{"formula": "ZnCd₃S₄", "sg": "I-42m, tetragonal", "xc": "MACE-MPA-0 (machine-learned potential)", "volume [Å³ per atom]": 24.6}
{"formula": "OsCu₅", "sg": "Cmmm, orthorhombic", "xc": "MACE-MPA-0 (machine-learned potential)", "shear modulus (Hill average) [GPa]": 54.51, "Young's modulus (Hill average) [GPa]": 147.3, "Poisson's ratio (Hill average)": 0.352, "longitudinal speed of sound in a polycrystal [km/s]": 4.590, "transverse speed of sound in a polycrystal [km/s]": 2.196, "elastic Debye temperature [K]": 317.3}
{"formula": "LiAuH₂", "sg": "R-3m, rhombohedral", "case": "-3% [11-20] uniaxial strain", "xc": "DFT-PBEsol", "energy relative to the unstrained cell [meV/atom]": 1.712, "uniaxial stress, positive in tension [GPa]": -1.615}
{"formula": "Al2InP3", "sg": "P6322", "xc": "PET-OMAD-S (machine-learned potential)", "volume [Å³ per atom]": 17.6}
{"formula": "RuCoAl", "sg": "Cmcm", "case": "+1.6% biaxial strain in the (001) plane, other dimensions held", "xc": "DFT-PBEsol", "net moment [μB per atom]": 0.67}
{"formula": "Li4Cl3Br", "sg": "Pm-3m", "case": "+2.4% biaxial strain in the (001) plane, other dimensions held", "xc": "DSH+SOC", "calculated band gap [eV]": 8.68}
{"formula": "Sr₂ZrTiN₄", "sg": "P4mm, tetragonal", "xc": "DFT-PBEsol", "remark": "doubtful", "mean electron mass [electron masses]": 0.27}
{"formula": "Li₂PbGeTeS₂Se", "sg": "Cm, monoclinic", "xc": "DD-r2SCANH", "calculated band gap [eV]": 2.50}